First-principles data

Q: What does RPBE give for grain boundary diffusion of O in bcc Mo along the Σ5(310)[001] symmetric tilt boundary (remark: the same calculation in r2SCAN missed its lab check)?
A: The energy of O in the substitutional position above its ground-state configuration there is 1.09 eV and the relative energy of interstitial O, referenced to the most stable O state there is 0.00 eV.

Q: What does r²SCAN+rVV10 give for the etch step (*O)3Si(OH) + H2O(g) → (*O)2Si(OH)2 + *OH (H2O breaking the Si-O back bond) on a-SiO2 (1.4 free OH nm⁻²) (at the Si that starts bonded to O at 1.62, O at 1.64, O at 1.64 and O at 1.66 Å, whose 1.66 Å bond breaks, 1.45 nm² cell) (remark: one patch of a glass that a learned potential made; one site of one small amorphous model; other bonds change too; the surface is metastable, as it has a lower form)?
A: The theoretical Eg of the thin slab with adsorbed products, surface states included is 5.76 eV.

Q: What does r²SCAN give for polar orthorhombic (Pca21) HfO2 with Sm on 12.5% of the cation sites and compensating vacancies on 3.12% of the O sites (stress-free, one quasi-random Hf28Sm4O62 cell, uniform polarization reversal with the polar and spacer layers swapping roles) (remark: not checked against measurements)?
A: The ΔEsw (switching barrier) is 50.1 meV per formula unit, the end-point energy difference of the switching path (final minus initial) at fixed dopant arrangement is 46.1 meV per formula unit and the spontaneous polarisation along c, taken as half the switched charge is 40.4 μC/cm².

Task: estimate the harmonic transition-state theory on optB88-vdW//rev-vdW-DF2 result for Ti(HBr)NBr* dissociation into TiNBr* and HBr* on the N/Ti-terminated TiN(100) surface (remark: the same calculation in rev-vdW-DF2 missed its lab check on barriers; freeing the products takes more than this barrier; the barrier may be far too high, as the path may not begin at the reactant's lowest pose; only an estimate, as no saddle converged; a reactant or product has no intact minimum).
Answer: log10 kf(200 °C) in s⁻¹ 9.9, log10 kf(300 °C) in s⁻¹ 10.3 and log10 kf(400 °C) in s⁻¹ 10.6